Calculated properties

Ba3NSe (space group C2/c) was studied in r2SCAN+rVV10, where its mean Bader basin volume V_Bader of Ba equals 35.1 Å3, its mean Bader basin volume V_Bader of N equals 22.4 Å3 and its mean Bader basin volume V_Bader of Se equals 45.8 Å3.
Rh₂Na₂GeO₆ (space group C2/m) was studied in DFT-r2SCAN, where its mean Bader basin volume V_Bader of Na equals 8.0 Å3, its mean Bader basin volume V_Bader of Rh equals 12.3 Å3, its mean Bader basin volume V_Bader of Ge equals 6.7 Å3 and its mean Bader basin volume V_Bader of O equals 13.0 Å3.
Within r2SCAN+U, CaCuO2 (space group P21/m) is found to have a mean Bader basin volume V_Bader of Ca of 11.1 Å3, a mean Bader basin volume V_Bader of Cu of 11.3 Å3 and a mean Bader basin volume V_Bader of O of 13.4 Å3.
MnNi15Zn4 (space group P4/mmm) was studied in DFT-r2SCAN, where its mean Bader basin volume V_Bader of Mn equals 9.9 Å3, its mean Bader basin volume V_Bader of Ni equals 11.3 Å3 and its mean Bader basin volume V_Bader of Zn equals 10.4 Å3.
SnHfLiS₄ (space group Imma) was studied in DFT-r2SCAN, where its mean Bader basin volume V_Bader of Li equals 3.9 Å3, its mean Bader basin volume V_Bader of Hf equals 12.4 Å3, its mean Bader basin volume V_Bader of Sn equals 17.1 Å3 and its mean Bader basin volume V_Bader of S equals 30.5 Å3.
Within r2SCAN+rVV10, C₁₃H₂₀Cl₂N₂Ru (space group Cc) is found to have a mean Bader basin volume V_Bader of N of 13.0 Å3, a mean Bader basin volume V_Bader of H of 6.1 Å3, a mean Bader basin volume V_Bader of Ru of 12.6 Å3, a mean Bader basin volume V_Bader of C of 9.6 Å3 and a mean Bader basin volume V_Bader of Cl of 28.5 Å3.
Within r2SCAN+rVV10, Al₂InTlBr₈ (space group R3̄) is found to have a mean Bader basin volume V_Bader of Tl of 34.7 Å3, a mean Bader basin volume V_Bader of In of 32.7 Å3, a mean Bader basin volume V_Bader of Al of 5.3 Å3 and a mean Bader basin volume V_Bader of Br of 39.8 Å3.
Within DFT-r2SCAN, Ir₂Rh₉Cr (space group P4/mmm) is found to have a mean Bader basin volume V_Bader of Cr of 9.7 Å3, a mean Bader basin volume V_Bader of Rh of 13.9 Å3 and a mean Bader basin volume V_Bader of Ir of 15.3 Å3.